Calculated properties

farringtonite-type MgCo2(PO4)2, (011) surface, outermost layer O, subsurface Co, O, P and O by r2SCAN+U -> filled surface states above valence top 0.35 eV, empty surface states below conduction bottom 0.12 eV, tensile surface stress averaged over directions 0.9 N/m
Ba2Ni2ClF7 (space group P2_1/m), (010) surface, outermost layer a half-occupied layer of F, subsurface Ba2Ni2ClF by r2SCAN+U -> filled surface states above valence top 0.30 eV, empty surface states below conduction bottom 0.49 eV, tensile surface stress averaged over directions 1.3 N/m
SrVF6 (space group P-1), (1-10) surface, outermost layer F, subsurface F and F by r2SCAN+U -> filled surface states above valence top 0.29 eV, tensile surface stress averaged over directions 0.9 N/m
CsWCl6 (space group C2/c), (133) surface, ending in 2 Cl (out of CsWCl6) over CsWCl4 (out of CsWCl6) and CsWCl6 by r2SCAN+U+rVV10 -> filled surface states above valence top 0.14 eV, tensile surface stress averaged over directions 0.0 N/m
Ag2SbBS4 (space group Pmn2_1), (100) surface, outermost layer a half-occupied layer of Ag, subsurface S, SbBS2, S, 2 Ag and S by r2SCAN meta-GGA -> filled surface states above valence top 0.19 eV, tensile surface stress averaged over directions -0.3 N/m
zinc peroxide (ZnO2) (space group Pa-3), (100) surface, outermost layer O, subsurface Zn by r2SCAN meta-GGA -> filled surface states above valence top 0.24 eV, tensile surface stress averaged over directions 2.6 N/m
high-temperature monoclinic bismuth(III) phosphate, (010) surface, outermost layer O, subsurface BiPO2 by r2SCAN meta-GGA -> filled surface states above valence top 0.27 eV, tensile surface stress averaged over directions 1.1 N/m
Sr2CoSi2O7 (space group P-42_1m), (110) surface, outermost layer a half-occupied layer of Co, subsurface 2 O by r2SCAN+U -> filled surface states above valence top 0.15 eV, empty surface states below conduction bottom 0.50 eV, tensile surface stress averaged over directions 0.8 N/m
KNO3 (space group R3m), (11-20) surface, ending in O over KNO by r2SCAN meta-GGA -> filled surface states above valence top 0.19 eV, tensile surface stress averaged over directions 0.3 N/m
Ba4Sn3O10 (space group Cmce), (010) surface, outermost layer O, subsurface Ba and Sn by r2SCAN meta-GGA -> filled surface states above valence top 0.13 eV, tensile surface stress averaged over directions 0.7 N/m
SrMnF6 (space group R-3), (0001) surface, outermost layer a half-occupied layer of Sr, subsurface 3 F by r2SCAN+U -> filled surface states above valence top 0.57 eV, empty surface states below conduction bottom 0.15 eV, tensile surface stress averaged over directions -0.2 N/m
Ag5SiO4 (space group Pnnm), (110) surface, outermost layer 2 O (out of Ag2O2), subsurface 2 Ag (out of Ag2O2) and Si by r2SCAN meta-GGA -> filled surface states above valence top 0.32 eV, tensile surface stress averaged over directions 0.7 N/m